Formula, Symmetry, Case, Theory, Remark, Result
SrIn3, P63/mmc, r2SCAN structure, r2SCAN, -, ballistic conductance per area (across the (0001) plane) 0.640 ×10¹⁵ S/m²; ballistic conductance per area (across the (10-10) plane) 0.440 ×10¹⁵ S/m²; ballistic conductance per area (across the (11-20) plane) 0.456 ×10¹⁵ S/m²; ballistic conductance per area (across the (10-11) plane) 0.601 ×10¹⁵ S/m²
monoclinic Ga2O3, -, "Fe_Ga center, Wyckoff position 4i, 6-fold coordinated by O, average bond length 2.00 Å", HSE06, -, "distance from the Fe atom to its nearest neighbour, O (charge -1) 2.00 Å; displacement of the Fe atom from the lattice site (charge -1) 0.02 Å"
cubic Cu, "Fm-3m, #225", "Li diffusing by the vacancy mechanism, replacing copper, with a copper-site vacancy as its partner", optB86b-vdW on r2SCAN geometries, the same calculation in r2SCAN missed its lab check on differences between solutes, activation energy of diffusion with equilibrium vacancies 1.81 eV; activation energy of diffusion at a fixed vacancy concentration 0.67 eV
amorphous InGaZnO4 of low density (5.53 g/cm³), -, "In atom (bonded to 5 O at 2.10 to 2.28 Å), defect-free, quenched sample 5", r2SCAN with semicore states, "such values missed their lab check, which had only other elements; a learned potential made the glass", quadrupole coupling C_Q of ¹¹⁵In -213 MHz